First-principles data

## P adatom on a freestanding 2H-MoS₂ monolayer
rev-vdW-DF2 results
remark: the same atoms are lower as another defect; not checked against measurements
binding energy of the free neutral atom to the sheet (positive if bound): 0.93 eV

## β-Si3N4(0001) with 6.0 F and 6.0 NH per nm², after replacing 2.0 N per nm² by 3 F each, 1.50 nm² cell
r2SCAN+rVV10 results
remark: a rebuilt layer, which a real surface needn't reach
mean Bader charge before the modification (surface Si bonded to 1 F of the added atoms): 3.22 e
mean Bader charge after the modification (surface Si bonded to 1 F of the added atoms): 3.26 e
mean length of the intact back bonds to N before the modification (surface Si bonded to 1 F of the added atoms): 1.737 Å
mean length of the intact back bonds to N after the modification (surface Si bonded to 1 F of the added atoms): 1.719 Å

## tetragonal Pt₂Si (diplatinum silicide) (I4/mmm), Cl_Si
r2SCAN meta-GGA results
remark: not checked against measurements
formation energy relative to that of Cl's most stable site (extreme Pt-rich limit, where a native defect costs no energy): 0.00 eV
formation energy relative to that of Cl's most stable site (extreme Si-rich limit, where a native defect costs no energy): 3.57 eV
formation energy relative to that of Cl's most stable site (chemical potentials midway between their two extremes): 1.29 eV

## α-aluminum(III) oxide, C_Al–V_O center, charge 0, spin 1/2, about C1 symmetry, nucleus: Al with 5 O at 1.85 to 2.00 Å and 1 C at 2.23 Å, 2.23 Å from the atom with the most spin
HSE06 hybrid DFT results
remark: this charge is never the stable one
net spin on the atom (in its Voronoi cell): 0.042 electrons
net s spin on the atom (in its PAW sphere): 0.008 electrons
net p spin on the atom (in its PAW sphere): 0.014 electrons
net d spin on the atom (in its PAW sphere): 0.006 electrons

## Ru substituted at the Cu position in non-crystalline Cu₅₀Ta₅₀, site average
r2SCAN meta-GGA results
remark: this method missed its lab check; a learned potential made the glass; only 2 sites gave a value; sites were chosen for an easy hop of the host's atom
activation energy of the vacancy hop relative to Cu's own (barrier difference less binding): 0.02 eV

## aqueous-phase Si–C bond cleavage by H2O in Si(OH)₃-CH₂CH₂SiH₃ (SiC or SiCO cluster model), 3 additional explicit water molecules, pure water, direct pathway without an adduct
PBE0-D3(BJ)/SMD//B3LYP-D4 results
remark: this method missed its lab check
Gibbs energy of the reactant complex relative to the separated reactants (25 °C): 12.2 kJ/mol
Gibbs energy of the transition state relative to the separated reactants (Si-O forms, Si-C breaks and 4 H transfers, 25 °C): 197.2 kJ/mol
Gibbs energy of the product complex relative to the separated reactants (25 °C): -74.6 kJ/mol

## coherent, periodic multilayer of rock-salt-type MgO and BeO with layers parallel to (111), stress-free C2/m phase, 3/1 cation-plane repeat, pseudocubic a ≤ b ≤ c, monodomain, clamped (constant strain) at 0 K
r2SCAN+rVV10 with PBEsol's Born charges and ε∞ results
remark: not checked against measurements; the rock-salt cell is probably only metastable; r2SCAN+rVV10 misses the rise in permittivity seen in real (Be,Mg)O films
lowest principal static permittivity: 8.41
middle principal static permittivity: 11.3
highest principal static permittivity: 12.9

## amorphous mixed oxide of indium, gallium and zinc in the atomic proportions 2:1:2, H atom (neighbours Ga at 1.60 Å (which has 3 O), Ga at 2.12 Å (4 O); nearest O at 2.48 and 2.58 Å) at interstitial H (charge -1; as H on metal; nearest metals Ga at 1.6 Å, Ga at 2.1 Å, Zn at 2.9 Å, Ga at 3.2 Å and Ga at 3.2 Å)
r2SCAN meta-GGA results
remark: such values missed their lab check, which had only other elements; a learned potential made the glass; usually not the lowest form at this charge
quadrupole coupling C_Q of ²H: 0.077 MHz
field-gradient asymmetry η: 0.07